Within DFT (r2SCAN), a (0001)-oriented surface of Hf3Co2Au3 (space group No. 189) is found to have a surface energy of 1.9 J/m^2. A (100)-oriented surface of HgZn3Te4 (space group No. 31) was studied in DFT (r2SCAN), where its surface energy equals 0.2 J/m^2. Within DFT (r2SCAN), a (310)-oriented surface of Ni5Pd7 (space group No. 12) is found to have a surface energy of 1.6 J/m^2. The (101) surface of Cr2B (space group Fddd) was studied in DFT (r2SCAN), where its surface energy equals 3.2 J/m^2. A (100)-oriented surface of ScTe2 (space group No. 62) was studied in r²SCAN+rVV10 (remark: perhaps lowered by a distortion), where its surface energy equals 0.5 J/m^2. A (114)-oriented surface of TiW2Re (space group No. 71) was studied in DFT (PBEsol), where its surface energy equals 3.6 J/m^2. A (011)-oriented surface of SrPt7(SO4)8 (space group No. 2) was studied in DFT (r2SCAN) (remark: perhaps lowered by a distortion), where its surface energy equals 0.6 J/m^2. A (201)-oriented surface of Sc5GeTe4 (space group No. 12) was studied in DFT (r2SCAN), where its surface energy equals 0.6 J/m^2. Within DFT (r2SCAN), the (011) surface of Hf3Os (space group Immm) is found to have a surface energy of 2.1 J/m^2. A (10-2)-oriented surface of TaNbS4 (space group No. 6) was studied in r²SCAN+rVV10 (remark: may be polar), where its surface energy equals 0.7 J/m^2. A (12-32)-oriented surface of Mn3WO6 (space group No. 148) was studied in DFT (r2SCAN) (remark: perhaps lowered by a distortion), where its surface energy equals 0.9 J/m^2. Within DFT (r2SCAN), the (104) surface of Sc4AgCd3 (space group P4/mmm) is found to have a surface energy of 1.2 J/m^2. Within DFT (r2SCAN), a (201)-oriented surface of LiNd2Si2 (space group No. 127) is found to have a surface energy of 1.0 J/m^2. A (20-1)-oriented surface of Hf15VO32 (space group No. 8) was studied in DFT (r2SCAN) (remark: may be polar), where its surface energy equals 1.4 J/m^2. A (001)-oriented surface of MnPtZn2 (space group No. 59) was studied in DFT (r2SCAN), where its surface energy equals 1.2 J/m^2. Within DFT (PBEsol), a (111)-oriented surface of TaNi6Ga (space group No. 123) (no spin) is found to have a surface energy of 2.7 J/m^2. A (105)-oriented surface of NaAg7Ta4Nb4O24 (space group No. 107) was studied in DFT (r2SCAN) (remark: may be polar), where its surface energy equals 1.1 J/m^2. Within DFT (r2SCAN), a (110)-oriented surface of NbRh (space group No. 123) is found to have a surface energy of 2.6 J/m^2. Within DFT (r2SCAN), a (100)-oriented surface of YRhGe2 (space group No. 71) is found to have a surface energy of 1.5 J/m^2. The (0001) surface of Zr27VTe26 (space group P-6m2) was studied in DFT (PBEsol), where its surface energy equals 1.5 J/m^2. Within DFT (r2SCAN), a (10-16)-oriented surface of YPd2Al (space group No. 194) is found to have a surface energy of 1.4 J/m^2. The (10-1) surface of CaTm2Te4 (space group P2/m) was studied in r²SCAN+rVV10, where its surface energy equals 0.5 J/m^2. Within DFT (r2SCAN), the (211) surface of GdV2O4 (space group I41/amd) is found to have a surface energy of 1.4 J/m^2. A (111)-oriented surface of AgAlSnS4 (space group No. 91) was studied in DFT (r2SCAN), where its surface energy equals 0.5 J/m^2. A (01-12)-oriented surface of Ti5TaC3 (space group No. 164) was studied in DFT (r2SCAN), where its surface energy equals 2.1 J/m^2. Within DFT (r2SCAN), a (10-14)-oriented surface of Nb7Zn6 (space group No. 166) is found to have a surface energy of 2.2 J/m^2. Within DFT (r2SCAN), the (101) surface of Dy5Zn3 (space group I4/mcm) is found to have a surface energy of 1.2 J/m^2. Within r²SCAN+rVV10, a (110)-oriented surface of MoB4 (space group No. 71) is found to have a surface energy of 2.4 J/m^2. Within r²SCAN+rVV10, a (331)-oriented surface of half-Heusler MgPdSb (space group No. 216) is found to have a surface energy of 1.1 J/m^2. A (10-10)-oriented surface of SmPd2Al3 (space group No. 191) was studied in DFT (r2SCAN), where its surface energy equals 1.5 J/m^2. Within DFT (r2SCAN), a (1-11)-oriented surface of Hf3Ni7 (space group No. 2) (no spin) is found to have a surface energy of 2.4 J/m^2. Within DFT (r2SCAN), a (11-20)-oriented surface of CaYCuAs2 (space group No. 186) is found to have a surface energy of 1.0 J/m^2.